First-principles data

With PET-OMat-S (machine-learned potential), we obtain for Pt3Rh2CuAl6 in Cmmm a lowest Γ-point phonon frequency excluding acoustic modes (imaginary reported as negative) of 70.22 cm⁻¹.
With PET-OMAD-S (machine-learned potential), we obtain for WTiSn2Te8 in C2/m a shear modulus (VRH average) of 8.61 GPa, a polycrystalline Young's modulus (Hill) of 22.60 GPa, an isotropic Poisson ratio (VRH) of 0.313, a longitudinal sound velocity vl (polycrystalline) of 2.158 km s⁻¹, an isotropic aggregate VS of 1.126 km s⁻¹ and an elastic-constant Debye temperature TD of 120.2 K.
Calculations on GaAlPSb in P3m1 (+3.38% shear strain between [0001] and [11-20]) with DFT-PBEsol yield an E_strain of 2.365 meV atom⁻¹ and a shear stress σs of 0.912 GPa.
With DFT-PBEsol, we obtain for Au3AlSbBi in P2_1/m a V/N of 21.5 Å3/atom.